Simulation summary

Within r²SCAN with independent particles and HSE06's gap, where absorption reaches 1 per μm, F6 O4 Pb1 Zr3 (space group Fm-3m) (remark: by direct transitions alone, 0.90 eV above the indirect gap) is found to have a photon energy at which absorption reaches 1 per μm of 5.00 eV.

Within r²SCAN+U with independent particles and r²SCAN+U's gap, where absorption reaches 1 per μm, CuMnVO4 (space group Cmcm) (remark: by direct transitions alone, 0.14 eV above the indirect gap) is found to have a photon energy at which absorption reaches 1 per μm of 1.98 eV.

double perovskite Ba₂NiMoO₆ was studied in r²SCAN+U with independent particles and r²SCAN+U's gap, where absorption reaches 1 per μm (remark: by direct transitions alone, 0.19 eV above the indirect gap), where its photon energy at which absorption reaches 1 per μm equals 2.96 eV.

Ba3 O9 W2 (space group R-3c) was studied in r²SCAN with independent particles and HSE06's gap, where absorption reaches 1 per μm (remark: by direct transitions alone, 0.19 eV above the indirect gap), where its photon energy at which absorption reaches 1 per μm equals 5.32 eV.

Within r²SCAN with independent particles and HSE06's gap, where absorption reaches 1 per μm, Sr2Ca2Bi2O (space group I4/mmm) (gap: HSE06, wavelength: 248, thickness: 500) (remark: by direct transitions alone, 0.15 eV above the indirect gap) is found to have a photon energy at which absorption reaches 1 per μm of 1.49 eV.

CuPt-ordered Ga₀.₅Al₀.₅As (space group R3m) was studied in r²SCAN with independent particles and HSE06's gap, where absorption reaches 1 per μm, where its photon energy at which absorption reaches 1 per μm equals 1.75 eV.

Br3 Cl3 Mo1 Rb1 (space group Cm) was studied in r²SCAN+U+rVV10 with independent particles and r²SCAN+U+rVV10's gap, where absorption reaches 1 per μm, where its photon energy at which absorption reaches 1 per μm equals 0.69 eV.

Within r²SCAN+rVV10 with independent particles and HSE06's gap, where absorption reaches 1 per μm, half-Heusler ZrNiSn (space group F-43m) (remark: by direct transitions alone, 0.64 eV above the indirect gap) is found to have a photon energy at which absorption reaches 1 per μm of 1.23 eV.

chalcopyrite CuGaSe₂ (space group I-42d) was studied in r²SCAN with independent particles and HSE06's gap, where absorption reaches 1 per μm, where its photon energy at which absorption reaches 1 per μm equals 1.44 eV.

Within an independent-particle absorption spectrum (r²SCAN+rVV10, shifted to G0W0's gap), As1 Sb1 Te3 (space group C2/m) (remark: by direct transitions alone, 0.12 eV above the indirect gap) is found to have a photon energy at which absorption reaches 1 per μm of 0.54 eV.

ordered Mg₀.₇₅Cd₀.₂₅Se (space group P-43m) (gap: HSE06, wavelength: 589, thickness: 500) was studied in r²SCAN+rVV10 with independent particles and HSE06's gap, where absorption reaches 1 per μm, where its photon energy at which absorption reaches 1 per μm equals 3.05 eV.

Ge2 S2 Se1 (space group Cc) (gap: HSE06, wavelength: 589, thickness: 500) was studied in r²SCAN+rVV10 with independent particles and HSE06's gap, where absorption reaches 1 per μm (remark: by direct transitions alone, 0.33 eV above the indirect gap), where its photon energy at which absorption reaches 1 per μm equals 2.52 eV.